First-principles data

Ce-doped antipolar orthorhombic Pbca Hf₀.₅Zr₀.₅O₂ with 6.25% of the cation sites occupied by Ce, clamped to the polar phase's (001) plane at -2% biaxial strain, in its own lowest orientation, one quasi-random Hf15Zr15Ce2O64 cell by r2SCAN (remark: not checked against measurements) => shortest cell edge in the pseudocubic setting 4.977 angstrom, length of the middle pseudocubic axis 5.180 angstrom, longest cell edge in the pseudocubic setting 5.277 angstrom
monoclinic (P21/c) ZrO2 with Ti on 12.5% of the cation sites, clamped to the polar phase's (111) plane at 0% biaxial strain, in its own lowest orientation, one quasi-random Zr28Ti4O64 cell by r2SCAN (remark: not checked against measurements; the monoclinic phase is strongly distorted) => shortest cell edge in the pseudocubic setting 5.072 angstrom, length of the middle pseudocubic axis 5.168 angstrom, longest cell edge in the pseudocubic setting 5.414 angstrom
ZrO₂:Ce (space group P42/nmc, 12.5 at.% Ce on a cation basis, dopants successively filling neighboring cation planes ⊥ the polar phase's a axis), stress-free, Zr28Ce4O64 cell by LDA => shortest cell edge in the pseudocubic setting 5.070 angstrom, length of the middle pseudocubic axis 5.071 angstrom, longest cell edge in the pseudocubic setting 5.143 angstrom
tetragonal (P42/nmc) Hf0.5Zr0.5O2 with Ge on 3.12% of the cation sites and uncompensated vacancies on 1.56% of the O sites, stress-free, one quasi-random Zr16Hf15GeO63 cell by r2SCAN (remark: not checked against measurements; the tetragonal cell is distorted, and is tetragonal only on average) => shortest cell edge in the pseudocubic setting 5.082 angstrom, length of the middle pseudocubic axis 5.088 angstrom, longest cell edge in the pseudocubic setting 5.213 angstrom
tetragonal (P42/nmc) Hf0.75Zr0.25O2 with Ba on 3.12% of the cation sites and compensating vacancies on 1.56% of the O sites, stress-free, one quasi-random Hf23Zr8BaO63 cell by PBEsol (remark: not checked against measurements; the tetragonal cell is distorted, and is tetragonal only on average) => shortest cell edge in the pseudocubic setting 5.089 angstrom, length of the middle pseudocubic axis 5.107 angstrom, longest cell edge in the pseudocubic setting 5.128 angstrom
t-phase Hf₀.₅Zr₀.₅O₂ (P42/nmc) with 3.12% Mg (cation-site basis) and 1.56% compensating O vacancies (O-site basis), clamped to the polar phase's (001) plane at 0% biaxial strain, in its own lowest orientation, one quasi-random Zr16Hf15MgO63 cell by LDA (remark: not checked against measurements) => shortest cell edge in the pseudocubic setting 4.996 angstrom, length of the middle pseudocubic axis 5.009 angstrom, longest cell edge in the pseudocubic setting 5.188 angstrom
Ti-doped tetragonal ZrO₂ (P42/nmc) with 6.25% of the cation sites substituted, clamped to the polar phase's (111) plane at 0% biaxial strain, in its own lowest orientation, one quasi-random Zr30Ti2O64 cell by r²SCAN+rVV10 (remark: not checked against measurements) => shortest cell edge in the pseudocubic setting 5.076 angstrom, length of the middle pseudocubic axis 5.089 angstrom, longest cell edge in the pseudocubic setting 5.212 angstrom
t-phase ZrO₂ (P42/nmc) with 3.12% Ca (cation-site basis) and 1.56% compensating O vacancies (O-site basis), clamped to the polar phase's (111) plane at +2% biaxial strain, in its own lowest orientation, one quasi-random Zr31CaO63 cell by LDA (remark: not checked against measurements; the tetragonal cell is distorted, and is tetragonal only on average) => shortest cell edge in the pseudocubic setting 5.079 angstrom, length of the middle pseudocubic axis 5.079 angstrom, longest cell edge in the pseudocubic setting 5.168 angstrom
antipolar Pbca phase of Hf₀.₅Zr₀.₅O₂, clamped to the polar phase's (001) plane at +3% biaxial strain, in its own lowest orientation, one quasi-random Hf16Zr16O64 cell by PBEsol (remark: not checked against measurements) => shortest cell edge in the pseudocubic setting 4.883 angstrom, length of the middle pseudocubic axis 5.185 angstrom, longest cell edge in the pseudocubic setting 5.400 angstrom
P21/c phase of HfO₂, clamped to the polar phase's (111) plane at -2% biaxial strain, in its own lowest orientation by r²SCAN+rVV10 (remark: not checked against measurements; the monoclinic phase is strongly distorted) => shortest cell edge in the pseudocubic setting 5.016 angstrom, length of the middle pseudocubic axis 5.140 angstrom, longest cell edge in the pseudocubic setting 5.342 angstrom
t-phase HfO₂ (P42/nmc) with 6.25% In (cation-site basis) and 1.56% compensating O vacancies (O-site basis), clamped to the polar phase's (001) plane at 0% biaxial strain, in its own lowest orientation, one quasi-random Hf30In2O63 cell by PBEsol (remark: not checked against measurements; the tetragonal cell is distorted, and is tetragonal only on average) => shortest cell edge in the pseudocubic setting 5.028 angstrom, length of the middle pseudocubic axis 5.078 angstrom, longest cell edge in the pseudocubic setting 5.231 angstrom
Sc/Ta co-doped tetragonal ZrO₂ (P42/nmc) with 6.25% Sc and 6.25% Ta on the cation sites, stress-free, one quasi-random Zr28Sc2Ta2O64 cell by LDA (remark: not checked against measurements) => shortest cell edge in the pseudocubic setting 5.020 angstrom, length of the middle pseudocubic axis 5.025 angstrom, longest cell edge in the pseudocubic setting 5.110 angstrom